Simulation summary

Compound  Space group  System  Theory  Remark  Result
Al0.75Sc0.25N (wurtzite), La content 8.33% of cation sites  -  (0001) growth plane, -1% biaxial strain, disorder represented by a single quasi-random Al32Sc12La4N48 supercell  LDA  the same calculation in r2SCAN+rVV10 missed its lab check  εxx^∞ (x ⊥ c) 5.75; high-frequency dielectric constant parallel to the c axis 5.90
the gas-phase dissociation ZnEt(nPr)⁺ → ZnEt⁺ + nPr  -  -  ωB97M-V//ωB97X-D3(BJ)  not checked against measurements  dissociation energy D_0 1.71 eV
ZnO (wurtzite), Sr content 25% of cation sites  -  stress-free, one Zn36Sr12O48 SQS, homogeneous ferroelectric reversal along the path through the layered-hexagonal nonpolar reference  HSE06 on r²SCAN+rVV10 geometries  -  calculated band gap (at the transition state) 3.0 eV
θ-CuAl2 (112)[1-10] symmetric tilt grain boundary with Mn replacing Cu  -  areal solute density 1.21 atoms/nm²  r²SCAN + Landauer transport  this method missed its lab check on pure metals' clean boundaries; may include another fault beside the boundary; a lower structure may exist; the functionals differ widely on the added resistance; what a magnetic solute adds depends strongly on the functional; the functionals differ on the solute's moment; may not be converged  RA_↑ 1.28 fΩ m²; specific resistance of the spin-down channel 1.65 fΩ m²
half-Heusler MgNiSb  F-43m, #216  -  r²SCAN + spin-orbit coupling  not checked against measurements  electron-phonon mass enhancement parameter λ 0.280; transport electron-phonon coupling constant λtr 0.267; logarithmic average phonon frequency ω_log 17.4 meV
reaction Sc(cyclo[CCHCHCHCH])(Cp)* → Sc(Cp)* + cyclo[CCHCHCHCH]* on Al/Sc-terminated Al3Sc(111)  -  -  harmonic transition-state theory on RPBE//rev-vdW-DF2  DFT didn't follow the whole path  log10 of the forward rate constant in s⁻¹ at 200 °C 2.4; log10 of the forward rate constant in s⁻¹ at 300 °C 4.2; log10 of the forward rate constant in s⁻¹ at 400 °C 5.4; log10 of the reverse reaction rate per site in s⁻¹ at unit coverages and 300 °C 7.1
the gas-phase dissociation Ga(NMe2) → Ga + NMe2  -  -  PBE0-D3(BJ)//ωB97X-D3(BJ)  not checked against measurements  BDE at 0 K 3.00 eV
wurtzite Al0.67Sc0.33N with Be on 18.8% of the cation sites and compensating vacancies on 6.25% of the N sites  -  zero stress, one Al23Sc16Be9N45 special quasirandom structure (SQS)  r²SCAN  the same calculation in r2SCAN+rVV10 missed its lab check  εxx^∞ (x ⊥ c) 4.96; high-frequency dielectric constant parallel to the c axis 5.22